monoclinic Pt<sub>2</sub>OsS<sub>6</sub> (C2/m) | r²SCAN | volume: 18 Å³/atom
orthorhombic Sm<sub>3</sub>NbO<sub>7</sub> (Ama2) | r²SCAN | volume: 14 Å³/atom
tetragonal YNiTe<sub>4</sub> (P4/nmm) | r2SCAN+rVV10 | volume: 28 Å³/atom
SrBeO2 (R-3c) | PBE0 | volume: 13 Å³/atom